DFT results

lithium aluminum gallium oxide Li3AlGa2O6 (space group C2/m), (1 0 0) surface plane, film 8.4 angstroms in thickness; DFT (PBEsol); theoretical electronic band gap: 0.00 eV
ordered In0.25Ga0.5Al0.25P(0 1 0) slab (space group Cm), film 7.8 angstroms in thickness; DFT (PBEsol); theoretical electronic band gap: 1.66 eV
zirconium tin sulfide ZrSnS4 (space group P2/m), isolated sheet, number of layers: 1; DFT-LDA; theoretical electronic band gap: 0.19 eV
Si2GeC (space group Pm); DFT (PBE); theoretical electronic band gap: 0.00 eV
Nb-W compound NbW (space group Cmmm), (0 1 0) surface plane, film 6.8 angstroms in thickness; BLYP; theoretical electronic band gap: 0.00 eV
ordered CdIn1.5Ga0.5O4 (space group R-3m); HSE06@PBE; theoretical electronic band gap: 2.33 eV
hafnium zirconium nitride HfZr2N3 (space group I4/mmm), (1 1 0) surface plane, film 9.2 angstroms in thickness; r2SCAN meta-GGA; theoretical electronic band gap: 0.00 eV
SnSiGe(0 1 0) slab (space group Cm), 8.4 Å film with H-terminated surfaces; DFT (PBEsol); theoretical electronic band gap: 1.10 eV